{"formula": "non-crystalline SiO2 bearing 4.1 fluorine atoms per nm²", "case": "etch step (*O)2SiF2 + FNO(g) → (*O)SiF3 + *ONO (FNO breaking the Si-O back bond; once the site has reacted with 1 HF), cleavage of the 1.60 Å bond of the Si initially coordinated by F at 1.56 and 1.57 Å and O at 1.60 and 1.60 Å, cell area 1.45 nm²", "xc": "HSE06-D3(BJ)//r2SCAN+rVV10 with a ωB97M-V cluster correction", "remark": "not checked against measurements; one patch of a glass that a learned potential made; one site of one small amorphous model; the surface is metastable, as it has a lower form", "pre-reaction adsorption energy (negative = favorable) [eV]": -0.29, "product energy relative to the separated reactants [eV]": -0.10}
{"formula": "Si(100)-(2×1), with one F on each dimer atom", "case": "etch step (*Si)SiF3 + Br(g) → *Si• + SiBrF3(g) (Br• breaking the last Si-Si back bond; once the site has reacted with 2 F2), 1.18 nm² cell", "xc": "HSE06-D3(BJ)//r2SCAN+rVV10", "remark": "not checked against measurements; without the halogen atom's spin-orbit coupling", "pre-reaction adsorption energy, negative for a bound state [eV]": -0.17, "reaction energy ΔE = E(separated products) − E(separated reactants) [eV]": -1.69}